Mg3SeS2 (Cc, No. 9) by DD-RSH-CAM -> bandgap calculated with the DD-RSH-CAM functional 5.08 eV